When Mg substituting for Ca (MgCa) in CaTi2O4 (Cmcm, no. 63) (substituted fraction x = 1/6) is calculated with GFN1-xTB (tight binding), the N(E) within ~0.4 eV of E_F is 0.902 states/eV per atom.

When BaPtAl6 (P4/mmm, no. 123) is calculated with DFT (LDA), the N(E) within ~0.4 eV of E_F is 0.312 states/eV per atom.

We ran DFT-r2SCAN on the Rb3BAs2(110) surface (C2/c, no. 15) (film thickness 13.0 Å) and found that its surface formation energy is 0.23 J m-2.

We ran HISS on the Sc4Te4Se(110) surface (C2/m, no. 12) (film thickness 7.5 Å) (remark: doubtful: it includes the strain energy of another functional's geometry) and found that its surface formation energy is 0.96 J m-2.